Simulation summary

[DFT (r2SCAN)] amorphous In-Ga oxide (In:Ga = 3:1), metal with a share of the trapped electrons at an O vacancy (charge 0) (remark: such values missed their lab check; a learned potential made the glass; some sites may ionize in a larger cell; some sites aren't minima in HSE06): magnitude of the ⁷¹Ga quadrupole coupling constant C_Q, averaged over 14 sites where the metal is Ga = 17.2 MHz, ⁷¹Ga nuclear quadrupole coupling constant C_Q (smallest absolute value, 14 sites with Ga in that position) = 10.2 MHz, absolute ⁷¹Ga C_Q (highest of 14 sites where that metal is Ga) = 28.3 MHz, 1σ width of the distribution of ⁷¹Ga quadrupolar coupling magnitudes C_Q over 14 sites where that atom is gallium = 5.3 MHz
[HSE06 on r2SCAN geometries] a-InGaZnO (In:Ga:Zn = 1:1:2), metal with a share of the trapped electrons at an O vacancy holding one H (charge -1; with two electrons trapped on metals) (remark: such values missed their lab check; a learned potential made the glass; some sites may ionize in a larger cell; some sites include a lasting rearrangement of the glass; most sites are probably less stable than at charge +1): magnitude of the ⁷¹Ga quadrupole coupling constant C_Q, averaged over 12 sites where the metal is Ga = 23.6 MHz, ⁷¹Ga nuclear quadrupole coupling constant C_Q (smallest absolute value, 12 sites with Ga in that position) = 14.3 MHz, absolute ⁷¹Ga C_Q (highest of 12 sites where that metal is Ga) = 33.7 MHz, 1σ width of the distribution of ⁷¹Ga quadrupolar coupling magnitudes C_Q over 12 sites where that atom is gallium = 6.0 MHz
[LAK on r2SCAN geometries] a-InGaZnO4 (low density, 4.75 g/cc), metal with a share of the trapped electrons at an O vacancy (charge 0) (remark: such values missed their lab check; a learned potential made the glass; some sites aren't minima in HSE06; some sites include a lasting rearrangement of the glass): magnitude of the ⁷¹Ga quadrupole coupling constant C_Q, averaged over 18 sites where the metal is Ga = 18.6 MHz, ⁷¹Ga nuclear quadrupole coupling constant C_Q (smallest absolute value, 18 sites with Ga in that position) = 9.8 MHz, absolute ⁷¹Ga C_Q (highest of 18 sites where that metal is Ga) = 27.6 MHz, 1σ width of the distribution of ⁷¹Ga quadrupolar coupling magnitudes C_Q over 18 sites where that atom is gallium = 6.3 MHz
[DFT (r2SCAN)] a-InGaO (In:Ga = 1:5), metal atom (of those within 4 Å) whose 1s level changes most at interstitial H (charge +1) (remark: such values missed their lab check; a learned potential made the glass; some sites include a lasting rearrangement of the glass): magnitude of the ⁷¹Ga quadrupole coupling constant C_Q, averaged over 24 sites where the metal is Ga = 18.9 MHz, ⁷¹Ga nuclear quadrupole coupling constant C_Q (smallest absolute value, 24 sites with Ga in that position) = 3.4 MHz, absolute ⁷¹Ga C_Q (highest of 24 sites where that metal is Ga) = 30.9 MHz, 1σ width of the distribution of ⁷¹Ga quadrupolar coupling magnitudes C_Q over 24 sites where that atom is gallium = 6.7 MHz, mean absolute value of the quadrupole coupling C_Q of ⁷¹Ga at the 16 sites bonded to 4 O atoms = 18.8 MHz, mean absolute value of the quadrupole coupling C_Q of ⁷¹Ga at the 6 sites bonded to 5 O atoms = 16.8 MHz